α-cristobalite SiO2(101) with 4.9 single silanols per nm², etch step (*O)SiF3 + HF(g) → *OH + SiF4(g) (HF breaking the last Si-O back bond; once the site has reacted with 2 HF), 1.63 nm² cell / HSE06-D3(BJ)//r2SCAN+rVV10 (remark: r2SCAN+rVV10 missed its lab check on barriers) / activation barrier (from the adsorbed state): 1.41 eV / transition-state energy (relative to the separated reactants): 0.76 eV / reverse barrier (from the adsorbed products): 1.07 eV
bare Cu(111) surface, reaction HfCp(NMe2)3 → Hf(C5H5)(NMe2)2* + NMe2* (HfCp(NMe2)3 = (cyclopentadienyl)tris(dimethylamido)hafnium) at a full inhibitor layer of acetylacetone (enol) (bound by Hacac → C5H7O2* + ½ H2; 2.7 per nm²), less one molecule per cell,, 1.48 nm² supercell / r2SCAN+rVV10 (remark: an unconfirmed saddle; the inhibitors move aside, over an unknown barrier) / reacting Hf-N distance at the transition state: 3.00 Å / reacting Hf-Cu distance at the transition state: 2.99 Å / reacting N-Cu distance at the transition state: 1.97 Å
one HF molecule on freestanding N-doped porous graphene (pore of one missing six-atom ring, 6 substitutional N atoms at the rim) / RPBE-D3(0) on r2SCAN+rVV10 geometries (remark: r2SCAN+rVV10 missed its lab check on the few such cases measured; partly strain, at r2SCAN+rVV10's lattice constant) / barrier to pass through the sheet from its physisorption well: 0.50 eV
amorphous indium gallium zinc oxide with an atomic ratio of In:Ga:Zn = 1:3:2, Zn atom (bonded to 5 O at 2.05 to 2.14 Å), defect-free, melt-quenched sample 3 / r2SCAN (remark: such values missed their lab check; a learned potential made the glass) / quadrupole coupling C_Q of ⁶⁷Zn: 18.0 MHz / field-gradient asymmetry η: 0.80